| compound | space group | system | method | remark | result |
|---|---|---|---|---|---|
| Ti2Mo8AlNi | P-1 | at 9 GPa | MVS | - | density of states within about 0.4 eV of the Fermi level 0.902 states/eV per atom |
| Sn2TiIn3O6 | C2/m, #12 | C2/m ordering, 56% unlike pairs | HSE06 hybrid DFT | doubtful: it includes the strain energy of another functional's geometry | formation energy -1.37 eV/atom |
| BiBa4Te2I | I4/mmm, #139 | - | PET-MAD-S 1.6 (machine-learned potential) | - | shear modulus (Hill average) 16.04 GPa; Young's modulus (Hill average) 39.82 GPa; elastic constant C11 67.56 GPa; elastic constant C12 7.20 GPa; elastic constant C13 6.98 GPa; elastic constant C33 54.26 GPa |
| WCs2O3 | P-62c, #190 | - | r2SCAN meta-GGA | - | lowest optical phonon at the zone centre (negative if imaginary) 33.30 cm⁻¹ |
| Ag3AsS4 | Pmn21, #31 | strained +6.75% in shear between [100] and [010] | DFT (PBEsol) | doubtful | hole mass (harmonic mean over directions) 0.387 m_e |
| Ga3In2As3Sb2 | R3m, #160 | +1.5% [0001] uniaxial strain | r2SCAN meta-GGA | - | energy relative to the unstrained cell 1.971 meV/atom; uniaxial stress, positive in tension 1.565 GPa |
| Nb3W3Ga2 | R32 | +0.5% biaxial strain in the (11-20) plane | DFT (PBEsol) | - | density of states within about 0.2 eV of the Fermi level 1.019 states/eV per atom; energy relative to the unstrained cell 0.768 meV/atom; mean in-plane stress, positive in tension 1.535 GPa |
| HfZrS2Se2 | C2/m | - | BEEF-vdW | - | volume 26.1 Å³/atom |